At the r2SCAN meta-GGA level, Pt4Mg4Ca3 in Immm shows a mean Bader basin volume (Ca) of 14.0 Å³, a mean Bader basin volume (Mg) of 7.0 Å³ and a mean Bader basin volume (Pt) of 40.6 Å³.

At the r2SCAN meta-GGA level, Li3TlN4O12 in R32 shows a mean Bader basin volume (Li) of 3.4 Å³, a mean Bader basin volume (Tl) of 24.1 Å³, a mean Bader basin volume (N) of 5.6 Å³ and a mean Bader basin volume (O) of 14.4 Å³.

At the r2SCAN+rVV10 level, CePbCs2Se4 in P2/m shows a mean Bader basin volume (Cs) of 38.6 Å³, a mean Bader basin volume (Pb) of 26.4 Å³, a mean Bader basin volume (Ce) of 20.2 Å³ and a mean Bader basin volume (Se) of 37.6 Å³.

According to r2SCAN+rVV10, CuLi3I4 in I-42m has a mean Bader basin volume (Li) of 4.1 Å³, a mean Bader basin volume (Cu) of 17.1 Å³ and a mean Bader basin volume (I) of 53.6 Å³.